First-principles data

We ran PBEsol on HSE06 geometries on the Y(Hf)–Ti(Hf) pair in monoclinic hafnium oxide (P21/c) (charge 0, spin 1/2, about C1 symmetry, nucleus: Y with 7 O at 2.15 to 2.46 Å, part of the defect, 4.54 Å from the atom with the most spin) (remark: a lower, rearranged state exists; the isotropic part lacks core polarization) and found that its isotropic ⁸⁹Y hyperfine coupling a is -5.75 MHz and its axial ⁸⁹Y hyperfine coupling b (A∥ = a + 2b) is -1.80 MHz.

We ran DFT (r2SCAN) on niobium nitride (Fm-3m) (compression ∥ [110], all other σ_ij = 0) (remark: in r2SCAN the structure is unstable, or nearly so, even before it's strained) and found that its true compressive stress (at 7% compressive strain) is 12.5 GPa and its true compressive stress (at 8% compressive strain) is 10.5 GPa.